Mo2S2Se4Ta (space group Cm)
functional: OFR2
remark: doubtful: it includes the strain energy of another functional's geometry
energy of mixing from TaMo2Se6 and TaMo2S6 in the Cm structure: -2.491 meV/atom

AlCrHfRu (space group F-43m), (1 1 0) face, 6.6 Å thick film
functional: mBEEF
computed band gap: 0.0 eV

neptunium(III) iodide (space group Cmcm), freestanding sheet, 2-layer slab
functional: HSE06+D3(BJ)
ionization energy: 6.4 eV

AsAuPdSbSr (space group P4/nmm)
functional: v2-sregTM
density of states within about 0.4 eV of the Fermi level: 0.416 states/eV per atom

MoNb2V (space group F-43m), neutral molybdenum on the niobium site (next to 4 Mo and 4 Nb), 32-atom simulation cell
functional: DFT (PBEsol)
density of states within about 0.4 eV of the Fermi level: 1.156 states/eV per atom

Cu2LaY (space group Fm-3m), substitutional nickel on the copper site, 1 out of 16
functional: AM05
density of states within about 0.4 eV of the Fermi level: 0.889 states/eV per atom

AlCuIrNb (space group F-43m), (1 1 0) face, 8.7 Å thick film
functional: HSE06 hybrid DFT
computed band gap: 0.0 eV

Mg8NbO18Ta3 (space group P3)
functional: HSE06 hybrid DFT
density: 5.763 g/cm³
mean distance to the nearest neighbour: 1.961 Å
lattice constant a: 5.152 Å
lattice constant c: 14.02 Å
mean distance from Ta to its 6 nearest neighbours: 2.004 Å
mean distance from Nb to its 6 nearest neighbours: 2.003 Å

CaGa2Ni (space group Cmcm), (0 0 1) face, 10.3 Å thick film
functional: DFT (PBEsol)
surface energy: 1.3 J/m2

Se4TaW (space group P-6m2)
functional: r2SCAN+rVV10
density of states within about 0.4 eV of the Fermi level: 0.360 states/eV per atom

BiO5RbSr2 (space group Immm), (1 0 0) face, 6.3 Å thick film
functional: HSE06 hybrid DFT
computed band gap: 2.5 eV

Sr2PtI (space group P21/m), (100) surface, 12.3 Å film
functional: DFT (PBEsol)
surface energy: 0.3 J/m2

AsAuLa (space group P3m1)
functional: r2SCAN meta-GGA
remark: doubtful: it includes the strain energy of another functional's geometry
energy of formation: -1.1 eV/atom

Cd2CsPb2Rb3 (space group Pm)
functional: HSE12s
remark: doubtful: it includes the strain energy of another functional's geometry
energy of mixing from Cs2CdPb and Rb2CdPb in the Cmcm structure: 0.540 meV/atom

As2BaHf (space group P6_3/mmc), neutral hafnium-site vacancy, 32-atom simulation cell
functional: HSE06 hybrid DFT
density of states within about 0.4 eV of the Fermi level: 0.253 states/eV per atom

dicalcium cuprate (space group Immm)
functional: optB88-vdW
density of states within about 0.4 eV of the Fermi level: 0.128 states/eV per atom

Ba2LaNbO6 (space group C2/m), Sn substituting for Nb, 25% Sn
functional: r2SCAN+D3(BJ)
net spin moment of the cell: 1 μB
largest spin moment on one atom: 0.112 μB

Cl6CsV (space group C2/m), (0 1 0) face, 17.2 Å thick film
functional: HSE06 hybrid DFT
computed smallest direct gap: 1.947 eV

HfSn2Pt2S10 (space group P3m1), Al substituting for Sn (site 1 of 2), 1 in 6
functional: r2SCAN+rVV10
substitution energy: -0.9 eV

N3Sc4Zn (space group P6_3/mmc), substitutional iron on the zinc site, 16.7% Fe doping
functional: r2SCAN meta-GGA
density of states within about 0.4 eV of the Fermi level: 0.345 states/eV per atom
spin polarisation near the Fermi level: -24.79 %
net spin moment of the cell: 2.982 μB
largest spin moment on one atom: 2.988 μB

SSeW (space group Pnnm), freestanding sheet, 2-layer slab
functional: HSE06+D3
cleavage energy: 0.4 J/m2

Ba3Ti2MnO9 (space group P-3m1), neutral Mn-on-Ti antisite, 45-atom cell
functional: HSE06 hybrid DFT
net spin moment of the cell: 12 μB
largest spin moment on one atom: 2.715 μB

AuCu3 (space group Pmmm), (1 1 0) face, 4.3 Å thick film
functional: r2SCAN meta-GGA
mean distance to the nearest neighbour: 2.526 Å
distance between the film's outermost nuclei: 2.456 Å
shortest distance between two atoms: 2.486 Å

GePdPt2 (space group Fmmm), substitutional silver on the platinum site (13-fold site), 1 out of 16
functional: PET-OMat-S (machine-learned potential)
substitution energy: 0.6 eV

CMgTi2 (space group R3m), (11-20) face, 4.6 Å thick film
functional: HSE06 hybrid DFT
density of states within about 0.2 eV of the Fermi level: 0.619 states/eV per atom

Zr5TaAsN5 (space group P1), far pair
functional: DFT (PBEsol)
remark: doubtful: the reference from which the result counts may be unsound
interaction energy of the pair (negative for attraction): -1.238 eV

C2TiV (space group P6_3/mmc)
functional: WC
density of states within about 0.2 eV of the Fermi level: 0.683 states/eV per atom

MnCo3Ni4Al8 (space group I4/mmm)
functional: DFT (PBEsol)
net moment: 0.0 μB/atom

IrO5Y (space group C2/c), substitutional sulfur on the oxygen site (site 1 of 3), 1 out of 20
functional: r2SCAN meta-GGA
substitution energy: 2.2 eV

Hg2Zn6S5Se3 (space group R3m), As substituting for Se (site 1 of 3), 1 in 9
functional: HSE06 hybrid DFT
remark: doubtful
net spin moment of the cell: 0.000 μB
largest spin moment on one atom: 0.063 μB

GaRhZr (space group P-62m)
functional: r2SCAN meta-GGA
volume: 17 Å³/atom

Cu3ScY2 (space group P4/mmm), (1 0 1) face, 9.6 Å thick film
functional: SOGGA
remark: doubtful: it includes the strain energy of another functional's geometry
surface energy: 1.6 J/m2